Simulation summary

[DFT-r2SCAN] AsCdK in P4/nmm: e-ph coupling parameter for 0.1 doped holes per atom using the r²SCAN functional = 0.15, ω_log (r2SCAN, 0.1 holes/atom) = 11.1 meV, r2SCAN-based critical temperature for superconductivity in anisotropic theory under p-type doping of 0.1 holes per atom = 0.0 K, SC transition temperature (r2SCAN, hole-doped, 0.1 h⁺/atom) = 0.0 K
[r2SCAN+rVV10] HgNaSr in I4/mmm: average volume per atom = 32 Å3/atom
[DFT-r2SCAN] (101) ordered Cd0.2Zn0.8Se surface in I-4m2: surface energy γ = 0.5 J m⁻²
[DD-RSH-CAM with spin-orbit coupling] chalcopyrite InLiTe2: theoretical electronic band gap = 2.5 eV; vs experiment: band gap 1.46 eV (chalcopyrite)